Simulation summary

PET-OMat-S (machine-learned potential) gives tetragonal Si7C [I-42m, #121] a volume per atom of 17.4 Å³ per atom.
DFT-LDA gives trigonal CaScAg2Pb2 [P-3m1, #164] a volume per atom of 22.6 Å³ per atom.
DFT (PBEsol) gives rhombohedral TiInSeS [R3m, #160] a volume per atom of 20.6 Å³ per atom.
DFT (PBEsol) gives orthorhombic SrSe4 [Cmmm, #65] a volume per atom of 26.9 Å³ per atom.